r2SCAN + T-matrix and Boltzmann transport gives Ta on Ga's site in ZnInGaO4 in R3m (ordered model, charge +2, no free-carrier scattering, averaged over directions) (remark: this method missed its lab check on dopants that give free carriers; the defect's scattering is probably a little low; the real, disordered material conducts heat much less well) a defect concentration for a 10% reduction in lattice thermal conductivity at 300 K of 4.1e+19 per cm³ and a defect concentration for a 50% reduction in lattice thermal conductivity at 300 K of 7e+20 per cm³.
PBE0-D3(BJ)//ωB97X-D3(BJ) predicts that the gas-phase ion-pair formation e⁻ + ReMe → Re⁺ + CH3⁻ + e⁻ (remark: not checked against measurements) has a thermodynamic threshold (T = 0 K) of 9.77 eV.
scalar-relativistic r2SCAN gives the Cs–Au pair (neutral atoms, isolated) (lowest electronic state found, unrestricted calculation) a ⟨S^2⟩ at 0.4 Å separation of 6.01, a ⟨S^2⟩ at 0.45 Å separation of 6.01, a ⟨S^2⟩ at 0.5 Å separation of 2.01, a ⟨S^2⟩ at 0.6 Å separation of 6.01, a ⟨S^2⟩ at 0.7 Å separation of 6.01 and a ⟨S^2⟩ at 0.8 Å separation of 6.01.
rev-vdW-DF2 predicts that BN* on the Ni-terminated δ-Ni₂Si(100) surface (axes b < a < c) has a net charge of the adsorbed species by Bader analysis of -1.05 e, an adsorption-induced work function shift Δφ for a surface area of 1.05 nm² per adsorbate of 0.20 eV and a harmonic ν_max of the adsorbate of 1343 cm⁻¹.
harmonic transition-state theory on rev-vdW-DF2 gives Al(CH₃CH(CH₃)O)I* dissociation to AlI* + CH₃CH(CH₃)O* on γ-TiAl(110) (Al-terminated) (remark: this method missed its lab check on barriers) a log10 of the rate constant of the forward reaction in s⁻¹ at 200 °C of 5.8, a log10 of the rate constant of the forward reaction in s⁻¹ at 300 °C of 7.0, a log10 of the rate constant of the forward reaction in s⁻¹ at 400 °C of 7.8 and a base-10 logarithm of the per-site reverse rate constant in s⁻¹ at 300 °C and unit coverages of 9.7.
harmonic transition-state theory on RPBE//rev-vdW-DF2 predicts that the surface reaction SiH₂Cl_ads → SiH₂_ads + Cl_ads on NiSi(010) terminated by both Ni and Si atoms (axis convention b < a < c) has a log10 of the rate constant of the forward reaction in s⁻¹ at 200 °C of 11.0, a log10 of the rate constant of the forward reaction in s⁻¹ at 300 °C of 11.2, a log10 of the rate constant of the forward reaction in s⁻¹ at 400 °C of 11.3 and a base-10 logarithm of the per-site reverse rate constant in s⁻¹ at 300 °C and unit coverages of 6.3.
ωB97X-D3(BJ) gives the gas-phase reaction MoH2Cp2 + Si(O)(OSiH3)2 → MoH(OSiH(OSiH3)2)Cp2 (second reactant: a molecular model of a silanone, which is an Si=O; surface modeled: silica) a q(Mo) (Hirshfeld, product) of 0.51 e and a Hirshfeld partial charge on Si at the reaction center of the product of 0.47 e.
scalar-relativistic Hartree-Fock gives the Br–Os pair (neutral atoms, isolated) (lowest electronic state found, unrestricted calculation) (remark: unlike r2SCAN's) a number of unpaired electrons (nα − nβ) at r = 1.1 Å of 3, a number of unpaired electrons (nα − nβ) at r = 1.4 Å of 3, a number of unpaired electrons (nα − nβ) at r = 2 Å of 5 and a number of unpaired electrons (nα − nβ) at r = 2.2 Å of 5.